compound; space group; system; functional; remark; result
TiPdP; Pnma, No. 62; (001) surface, 7.3 Å thin film; MS-B86bl; -; workfunction 3.60 eV
ordered Hf0.5Ti0.5F3; Fm-3m, No. 225; -; DFT-r2SCAN; doubtful: the run may have ended in a false, metastable or unconverged electronic or spin state; electronic DOS in a window of about ±0.4 eV centered on the Fermi energy 0.474 states/eV per atom
InGa2AlSe6; C2/c, No. 15; (001) surface, 9.8 Å thin film; DFT-r2SCAN; -; "mean nearest-neighbour (NN) spacing 2.412 Å; film thickness (nucleus to nucleus) 9.475 Å; minimum interatomic distance 2.331 Å"
Ba2LaTaO6; R-3, No. 148; Sc_Ba center, sublattice concentration 1/8; DFT-HSE06; -; "calculated largest energy gap near the Fermi level 3.829 eV; calculated electronic gap between occupied and empty levels 1.256 eV; net spin magnetisation per cell 1 Bohr magnetons; largest local magnetic moment (spin contribution) 0.356 Bohr magnetons"
In3GaAlSb5; Imm2, No. 44; (100) surface, 6.8 Å thin film; DFT-HSE06; -; calculated lowest direct bandgap 0.871 eV
SrTl2O2; R-3m, No. 166; -; vdW-DF-cx; without LO-TO splitting; highest optical phonon frequency at Γ 414 cm⁻¹
LaTlI; P-3m1, No. 164; atomically thin sheet, 2-layer; GW (G₀W₀@PBEsol); -; calculated lowest direct bandgap 1.708 eV
Hf3Ta2Ga3; P63/mcm; Ge substituting for Ga, 1 in 12; MS0; -; electronic DOS in a window of about ±0.4 eV centered on the Fermi energy 0.509 states/eV per atom
NiAu2; -; (001) slab, thickness: approx. 13 Å; BEEF-vdW; -; net spin moment 0.10 Bohr magnetons per atom
Ti2TaSi4Ge2; C2, No. 5; -; HSE03; -; calculated band-gap energy 0.00 eV
Ca2ZnGa6; C2/m, No. 12; -; DFT-r2SCAN; -; electronic DOS in a window of about ±0.2 eV centered on the Fermi energy 0.304 states/eV per atom
Ge7S2Se2Te3; Cm, No. 8; Sn_Ge center (site 6 of 7), sublattice concentration 1/28; HSEsol; -; "calculated largest energy gap near the Fermi level 0.563 eV; calculated electronic gap between occupied and empty levels 0.563 eV"
ordered InP0.5As0.5; P3m1, No. 156; v_As^0 center, pure-element reservoirs, 36-atom supercell; DFT-PBEsol; doubtful; E_f 2.05 eV
ordered PtSe1.5Te0.5; Pm, No. 6; Br_Te center, sublattice concentration 1/4; DFT-r2SCAN; -; electronic DOS in a window of about ±0.4 eV centered on the Fermi energy 0.327 states/eV per atom
TaW2N3; P3m1, No. 156; -; DFT-r2SCAN; -; "a-axis lattice constant 2.985 Å; c lattice constant 18.84 Å"
HfTi2Al2; P4/mbm, No. 127; -; DFT-HSE06; -; electronic DOS in a window of about ±0.2 eV centered on the Fermi energy 0.732 states/eV per atom
ReTe2; Pa-3, No. 205; (001) surface, 13.1 Å thin film; DFT-r2SCAN; -; workfunction 4.74 eV
Sr4Rh2Au2CN; I4/mmm, No. 139; -; GAM; -; formation energy -0.24 eV per atom
Ga2AlN2As; Pm, No. 6; v_N^0 center (site 2 of 4), pure-element reservoirs, 24-atom supercell; PET-OMat-S (machine-learned potential); -; E_f 1.96 eV
PtPd6Ag; P4/mmm; -; DFT-r2SCAN; -; electronic DOS in a window of about ±0.4 eV centered on the Fermi energy 1.437 states/eV per atom
Li3VOF5; P1, No. 1; Fe_V center, sublattice concentration 1/4; DFT-PBEsol; -; ΔE_sub 4.20 eV
TiNbW2N4; Amm2, No. 38; -; DFT-HSE06; -; electronic DOS in a window of about ±0.4 eV centered on the Fermi energy 0.222 states/eV per atom
MoCo2Al; Fm-3m, No. 225; (110) surface, 8.2 Å thin film; DFT-HSE06; -; "electronic DOS in a window of about ±0.2 eV centered on the Fermi energy 0.450 states/eV per atom; spin polarization around the Fermi energy 7.33 %; largest local magnetic moment (spin contribution) 1.728 Bohr magnetons"
Ta5Mo3; I4mm, No. 107; W_Ta center (site 1 of 4), sublattice concentration 1/20; TM; doubtful: it includes the strain energy of another functional's geometry; ΔE_sub -0.01 eV
Cu2Cr3SbSe8; R-3m; neutral O interstitial, 28-atom cell, from the pure elements; DFT-PBEsol; -; E_f -0.24 eV
In4PAs2Sb; P-42m; neutral In-on-P antisite, 32-atom cell; DFT-PBEsol; -; calculated electronic gap between occupied and empty levels 0.000 eV
LiInS2; Pna21, No. 33; (100) surface, 10.3 Å thin film; HISS; -; ionisation energy 7.02 eV
BaAgTeF; P4/nmm, No. 129; Mn_Ag center, sublattice concentration 1/8; WC; -; "calculated largest energy gap near the Fermi level 1.342 eV; calculated electronic gap between occupied and empty levels 0.000 eV"
Ti2Ru5Al3; P2/m, No. 10; (110) surface, 8.3 Å thin film; DFT-r2SCAN; -; electronic DOS in a window of about ±0.2 eV centered on the Fermi energy 0.599 states/eV per atom
CaMnAsH; P4/nmm; (100) surface, 5.7 Å film; DFT-HSE06; doubtful: it includes the strain energy of another functional's geometry; surface energy 0.94 J/m²
SrSn2As2; R-3m; -; DFT (LDA); doubtful: it includes the strain energy of another functional's geometry; formation energy -0.58 eV per atom
ordered Sn0.125Ge0.75Si0.125; Amm2, No. 38; Si_Ge^0 center (site 2 of 4), pure-element reservoirs, 32-atom supercell; DFT (LDA); doubtful: it includes the strain energy of another functional's geometry; E_f 0.07 eV